According to GGA-PBEsol, ordered Mg0.75Hg0.25S0.5Te0.5 in #156 has a volume of 28.0 Å³ per atom.
According to GGA-PBEsol, Nb7Pt in I4/mmm (on the lattice of V7Pt) has a frequency of the lowest Γ-point optical mode (negative values denote imaginary frequencies) of 169.9 cm-1.
At the HISS+SOC level, Ga3P2N in #156 shows a theoretical energy band gap of 0.29 eV.
According to r²SCAN, V2Al in Cmcm (at 9 GPa) has a first-shell V bond distance (max.) of 3.101 Å and a relative volume change of -4.793 %.
At the rigid-ion Morse (force field) level, ordered CaSi0.5Ge0.5O3 in #225 shows a longitudinal wave velocity of the polycrystalline aggregate of 9.099 km s⁻¹, a speed of sound (shear waves, polycrystal) of 5.020 km s⁻¹ and a θD from the mean sound velocity of 771.0 K.
According to HISS, Na2CoSnO4 in #10 has a total magnetic moment per atom of 0.38 μB/atom.
According to MS0, Li4Sr3SnPbN6 in Cm (remark: doubtful: the cell isn't fully relaxed) has a volume of 14.8 Å³ per atom.
At the LDA level, ordered Sn0.5Ge0.5S2 in #82 (remark: doubtful: it relaxed to a cell whose proportions differ from the given one's by over 8%) shows a frequency of the lowest Γ-point optical mode (negative values denote imaginary frequencies) of 82.04 cm-1.
According to r²SCAN, Ag2TlBiCl6 in #146 has a VRH shear modulus G of 4.40 GPa, a Hill Young's modulus EH of 12.52 GPa, a C11 of 34.74 GPa, a C12 of 27.05 GPa, a C13 of 23.42 GPa and a C33 of 31.46 GPa.
At the SevenNet-0+D3(BJ) (machine-learned potential) level, lithium hexafluorostannate in #162 shows a formation energy per atom of -2.77 eV/atom.
According to r²SCAN+rVV10, NiCuIn in #74 (same cell size and shape as NiAuIn) has a N(E) within ~0.2 eV of EF of 0.425 states/eV per atom and a maximum spin magnetic moment on a single atom of 0.000 μ_B.
At the SevenNet-l3i5 (machine-learned potential) level, ordered Zr0.5Ti0.5Cl2F in #139 shows a volume of 25.6 Å³ per atom.
At the PET-MAD-S 1.6 (machine-learned potential) level, Sn3Ge3S3TeSe2 in Cm shows a speed of sound (shear waves, polycrystal) of 1.898 km s⁻¹ and a θD from the mean sound velocity of 211.3 K.
According to HSE, Hf2RuCu in #225 (uniaxial strain ε = -1.6% along [110]) has a volume of 16.9 Å³ per atom.
According to MACE-MPA-0 (machine-learned potential), Ba2AuAs in Fm-3m has a frequency of the lowest Γ-point optical mode (negative values denote imaginary frequencies) of 49.36 cm-1.
According to PET-OMat-S+D3(BJ) (machine-learned potential), RbZn4P3 in R-3m has a B0 of 55 GPa.
According to r²SCAN+SOC, MgSm2Y in #99 has a total magnetic moment per atom of 3.54 μB/atom.
According to LDA, BaLaAu2Sn2 in #164 has a N(E) within ~0.2 eV of EF of 0.607 states/eV per atom.
At the GGA-PBEsol level, ScZrNi4Ga2 in #187 shows a N(E) within ~0.2 eV of EF of 0.715 states/eV per atom, a VRH shear modulus G of 58.06 GPa, a Hill Young's modulus EH of 154.3 GPa, a C11 of 245.5 GPa, a C12 of 127.0 GPa and a C13 of 99.80 GPa.
According to GGA-PBEsol, ordered GaSb0.2As0.8 in #82 has a volume of 23.7 Å³ per atom.
According to LDA, Ca3Mg3N4 in #5 has a volume of 14.7 Å³ per atom.
At the GGA-PBEsol level, HfFeGa5 in #123 shows a C33 of 207.8 GPa, a C44 of 65.82 GPa, a VRH Poisson's ratio of 0.283, a longitudinal wave velocity of the polycrystalline aggregate of 4.813 km s⁻¹, a speed of sound (shear waves, polycrystal) of 2.647 km s⁻¹ and a θD from the mean sound velocity of 352.1 K.
At the HSE level, CuAl in Pm shows a N(E) within ~0.2 eV of EF of 0.203 states/eV per atom.
According to TASK, BiGaO3 in #26 has a CBM effective mass of 0.48 m0.